First-principles data

1. surface step CCH2CH2CH(O)CHC* + O* → CCHCH2CH(O)CHC* + OH* on the (110) face of tungsten: rev-vdW-DF2 (remark: not checked against measurements) reaction energy E_rxn, non-interacting separate adsorbates 1.05 eV
2. α-cristobalite SiO2(101) surface with a single-silanol density of 4.9 nm⁻², reaction O-Hf(NEtMe)3* + N2H4 → O-Hf(NEtMe)2(NHNH2)* + HNEtMe (co-reactant's ligand exchange; following O-H* + Hf(NEtMe)4 → O-Hf(NEtMe)3* + HNEtMe; the grafted Hf is bonded to one O and one OH of the surface), 1.63 nm² slab cell: RPBE//r2SCAN+rVV10 (remark: not checked against measurements; other bonds change too) energy of the separated products relative to the separated reactants -1.54 eV, reaction energy to the adsorbed product state, referenced to the separated reactants, before desorption -0.42 eV
3. Cu2O(100) with 5.6 bridging OH per nm² (a model of copper's native oxide), reaction C6H11O* + H2 → C6H12O + H* at a full inhibitor layer of 3-hexyne (bound by hexyne + H* → C6H11*; 2.8 per nm²), 1.43 nm² cell: r2SCAN+rVV10 (remark: this method missed its lab check on layers' densities and losses) reaction energy between isolated reactants and isolated products 0.70 eV
4. elementary step CH3CH2CH2CH3* → CH3CH2CH2CH2* + H* at the Al/Ni-terminated (110) surface of NiAl: rev-vdW-DF2 (remark: not checked against measurements) reaction energy E_rxn, non-interacting separate adsorbates 0.73 eV
5. the reaction CH3C(N)NC(CH2)CH2O* → CH3C(N)NC(CH2)CHO* + H* on Cu(111): RPBE//rev-vdW-DF2 (remark: not checked against measurements) reaction energy E_rxn, non-interacting separate adsorbates 0.50 eV
6. the reaction WOCl2* → WOCl* + Cl* on Si-terminated tetragonal WSi2(112): RPBE//rev-vdW-DF2 (remark: this method puts whole depositions too far uphill) reaction energy E_rxn, non-interacting separate adsorbates -1.34 eV
7. H-passivated Si(001)-(2×1) with −1.5% biaxial in-plane strain, reaction H* + H* → H2(g) (recombinative desorption) at neighbouring atoms of two dimers in one row (Si-H and Si-H), 2.29 nm² slab cell: HSE06-D3(BJ)//r2SCAN+rVV10 (remark: not checked against measurements) energy of reaction to the separated products 2.35 eV, reaction energy ΔE before by-product desorption, products adsorbed 2.27 eV, desorption energy of the gas-phase product 0.08 eV
8. surface step CHC(O)CHCO* + O* → CC(O)CHCO* + OH* on the (10-11) face of ruthenium: optB88-vdW//rev-vdW-DF2 (remark: not checked against measurements) reaction energy E_rxn, non-interacting separate adsorbates 0.27 eV
9. reaction Ti(N(CH3)2)2Cl* → Ti(N(CH3)2)Cl* + N(CH3)2* on Al-terminated Al3Ti(110): optB88-vdW//rev-vdW-DF2 (remark: this method puts whole depositions too far uphill; the program warned about an electronic state) reaction energy E_rxn, non-interacting separate adsorbates 0.12 eV
10. the reaction CH3CHNCH3* → CH3CNCH3* + H* on Ru/Si-terminated CsCl-type RuSi(110): RPBE//rev-vdW-DF2 (remark: not checked against measurements) reaction energy E_rxn, non-interacting separate adsorbates 0.14 eV
11. the reaction cyclo[C(CHCH)CHCHCHCHCH]* → cyclo[C(CHCH)CCHCHCHCH]* + H* on Mo(321): optB88-vdW//rev-vdW-DF2 (remark: not checked against measurements) reaction energy E_rxn, non-interacting separate adsorbates -0.09 eV
12. formation of AlH3* and N(CH3)3* from AlH3(N(CH3)3)* on the (111)-oriented Rh surface: RPBE//rev-vdW-DF2 (remark: this method puts whole depositions too far uphill) reaction energy E_rxn, non-interacting separate adsorbates 0.73 eV
13. amorphous InGaZnO4 with 6.9×10¹⁴ OH/cm², reaction O-[C3H9Si]* + HfCl4 → O-HfCl3* + [C3H9Si]Cl at a full inhibitor layer of (dimethylamino)trimethylsilane (bound by SiMe3(NMe2) + H* → SiC3H9* + C2H7N; 3.4 per nm²), less one molecule per cell,, lateral cell area: 1.16 nm²: HSE06-D3(BJ)//r2SCAN+rVV10 (remark: not checked against measurements; includes a rearrangement of the surface; one patch of a glass that a learned potential made; the slab has a lower form) reaction energy between isolated reactants and isolated products -0.72 eV
14. reaction TiCpNCl2* → TiNCl2* + (Cp)* on N/Ti-terminated TiN(100): rev-vdW-DF2 (remark: this method puts whole depositions too far uphill) reaction energy E_rxn, non-interacting separate adsorbates -0.17 eV
15. CH3NH2* dissociation into CH3* and NH2* on Ni(111): RPBE//rev-vdW-DF2 (remark: not checked against measurements) reaction energy E_rxn, non-interacting separate adsorbates 0.31 eV
16. clean m-HfO2(-111), etch step *HfCl + HCl(g) → *HfCl-Cl + H (on 1 O) (HCl splitting its H-Cl bond; once the site has reacted with 1 HCl), lateral cell area of 1.31 nm²: HSE06-D3(BJ)//r2SCAN+rVV10 (remark: not checked against measurements; other bonds change too; the product isn't quite the equation's) ΔE from the separated reactants to the product -1.05 eV
17. Cl transfer from Al(CH3CH(CH2)CH3)2Cl* to the Al-terminated γ-TiAl(110) surface to give Al(CH3CH(CH2)CH3)2* and Cl*: rev-vdW-DF2 (remark: this method puts whole depositions too far uphill) reaction energy E_rxn, non-interacting separate adsorbates 0.15 eV
18. amorphous Ta2O5 with 4.7×10¹⁴ OH/cm², reaction HfCp2Me2 → Hf(C5H5)2Me* + Me* (HfCp2Me2 = bis(cyclopentadienyl)dimethylhafnium), lateral cell area: 1.27 nm²: HSE06-D3(BJ)//r2SCAN+rVV10 (remark: not checked against measurements; one patch of a glass that a learned potential made; the slab has a lower form) ΔEr for forming the adsorbed products from the non-interacting reactants -1.74 eV
19. CHCHCCCHCH(ads) → CHCHCCCH(ads) + CH(ads) on IrSi(011) with Si termination, axes b < a < c: optB88-vdW//rev-vdW-DF2 (remark: not checked against measurements) reaction energy E_rxn, non-interacting separate adsorbates 1.28 eV
20. the reaction Ni(CO)* → Ni* + CO* on Ni/Si-terminated NiSi(111) precovered with 13.0 Si per nm², 1.16 nm² cell: RPBE//rev-vdW-DF2 (remark: this method puts whole depositions too far uphill) reaction energy E_rxn, non-interacting separate adsorbates 1.14 eV
21. monoclinic ZrO2(-111) ALD starting surface with 4.5 bridging hydroxyls (OH) per nm², reaction O-H* + HfCl4 → O-HfCl3* + HCl (first ligand exchange), 1.33 nm² slab cell: r2SCAN+rVV10 (remark: not checked against measurements) energy of the separated products relative to the separated reactants -1.96 eV, reaction energy to the adsorbed product state, referenced to the separated reactants, before desorption -2.65 eV, desorption energy of the gas-phase product 0.69 eV
22. reaction CHC* → CH* + C* on Al/Sc-terminated Al3Sc(111) precovered with 13.8 Al per nm², simulation cell of 1.16 nm² in the surface plane: optB88-vdW//rev-vdW-DF2 (remark: not checked against measurements) reaction energy E_rxn, non-interacting separate adsorbates -1.03 eV
23. Cl loss from cyclic CH(SiCl3)CHCHCHCH* to cyclic CH(SiCl2)CHCHCHCH* and adsorbed Cl on Si-terminated Mo3Si(110): optB88-vdW//rev-vdW-DF2 (remark: not checked against measurements) reaction energy E_rxn, non-interacting separate adsorbates -1.39 eV
24. F transfer from adsorbed SiH2F2 to the Mo/Si-terminated tetragonal MoSi2(110) surface to give SiH2F* and F*: optB88-vdW//rev-vdW-DF2 (remark: not checked against measurements) reaction energy E_rxn, non-interacting separate adsorbates 0.35 eV
25. amorphous Al2O3 with 7.2×10¹⁴ OH/cm², reaction CoCp(CO)2 → Co(C5H5)(CO)* + CO (CoCp(CO)2 = dicarbonyl(cyclopentadienyl)cobalt), lateral cell area: 1.11 nm²: ωB97M-V//r2SCAN+rVV10 (remark: not checked against measurements; one patch of a glass that a learned potential made; the slab has a lower form) ΔEr for forming the adsorbed products from the non-interacting reactants 0.12 eV, reaction energy between isolated reactants and isolated products 0.27 eV, E_des of the gaseous product 0.15 eV
26. AlN(0001), with NH2 on three in four of the top Al atoms and NH3 on the rest, reaction N-H* + HfCpCl3 → N-Hf(C5H5)Cl2* + HCl (HfCpCl3 = trichloro(cyclopentadienyl)hafnium), 1.00 nm² cell: optB88-vdW//r2SCAN+rVV10 (remark: not checked against measurements; the polar slab has an unscreened field) reaction energy between isolated reactants and isolated products 0.11 eV
27. Mo(OH)* + H* → Mo* + H2O* on the silicon-terminated (110) surface of Mo5Si3: r2SCAN+rVV10//rev-vdW-DF2 (remark: this method puts whole depositions too far uphill) reaction energy E_rxn, non-interacting separate adsorbates 1.82 eV
28. reaction MoF* → Mo* + F* on Mo/N-terminated β-Mo2N(001): rev-vdW-DF2 (remark: this method puts whole depositions too far uphill) reaction energy E_rxn, non-interacting separate adsorbates 0.73 eV
29. Si0.5Ge0.5(100)-(2×1), with one Cl on each dimer atom, etch step (*Si)SiCl3 + H(g) → *Si• + SiHCl3(g) (H• breaking the last Si-Si back bond; once the site has reacted with 2 Cl2), 1.22 nm² cell: rev-vdW-DF2//r2SCAN+rVV10 (remark: not checked against measurements; includes the strain of a crowded layer; one random arrangement of the alloy; other bonds change too) ΔE (separated reactants → separated products) -3.44 eV, reaction energy to the adsorbed products, referenced to the separated reactants, excluding desorption -3.73 eV, desorption energy of the volatile product 0.29 eV
30. the reaction AlH(CH3)F* → AlHF* + CH3* on Al-terminated Al3Ta(110): RPBE//rev-vdW-DF2 (remark: this method puts whole depositions too far uphill) reaction energy E_rxn, non-interacting separate adsorbates 0.75 eV
31. hydrogenated amorphous silicon, with 10% H (modelled as H12Si108), reaction Si-H + H2O → Si-OH + H2 of one molecule with one Si-H bond, at one 1.49 Å bond picked as typical, with the attacked Si bonded to H at 1.49, H at 1.49, Si at 2.30 and Si at 2.30 Å, and the leaving H to 1 Si: rev-vdW-DF2 on r2SCAN+rVV10 geometries (remark: the same calculation in r2SCAN+rVV10 missed its lab check on reaction energies; a learned potential made the glass; some cells of the glass have a lower form) energy of reaction (referenced to the free gas and pristine glass, with the byproduct desorbed to the gas phase, negative when favorable) -0.46 eV
32. surface step AlI* + H* → Al* + HI* on a RhAl(110) surface terminated by both Al and Rh: optB88-vdW//rev-vdW-DF2 (remark: this method puts whole depositions too far uphill) reaction energy E_rxn, non-interacting separate adsorbates 1.87 eV